Simulation summary

Q: What does ωB97X-D3(BJ) give for the homogeneous gas reaction in which Sn(CH3)2Cl2 and Al(CH3)3 swap ligands to yield Sn(CH3)3Cl and Al(CH3)2Cl?
A: The Sn-C distance (new bond in the first product) is 2.12 Å, the Sn-C Mayer bond order (new bond in the first product) is 1.05, the Hirshfeld charge on the Sn in the first product is 0.54 e, the Al-Cl distance (new bond in the second product) is 2.11 Å, the Al-Cl Mayer bond order (new bond in the second product) is 1.14 and the Hirshfeld charge on the Al in the second product is 0.58 e.

Q: What does ωB97X-D3(BJ) give for the Sn(CH3)3Cl···Al(CH3)Cl2 product complex formed by gas-phase ligand exchange between Sn(CH3)4 and AlCl3 (in the singlet electronic state)?
A: The Sn-C distance (bond that the reaction breaks) is 4.60 Å, the Sn-C Mayer bond order (bond that the reaction breaks) is 0.00, the Al-Cl distance (bond that the reaction breaks) is 2.36 Å, the Al-Cl Mayer bond order (bond that the reaction breaks) is 0.54, the Sn-Cl distance (bond that the reaction forms) is 2.45 Å and the Sn-Cl Mayer bond order (bond that the reaction forms) is 0.64.

Q: What does ωB97X-D3(BJ) give for the transition state for the gas-phase protolysis reaction Sn(CH3)Cl3 + HCl → SnCl4 + CH4 (reaction path with spin multiplicity 1)?
A: The Sn-C distance (breaking bond) is 2.28 Å, the Sn-C Mayer bond order (breaking bond) is 0.69, the H-Cl distance (breaking bond) is 1.61 Å, the H-Cl Mayer bond order (breaking bond) is 0.43, the Sn-Cl distance (forming bond) is 2.63 Å and the Sn-Cl Mayer bond order (forming bond) is 0.54.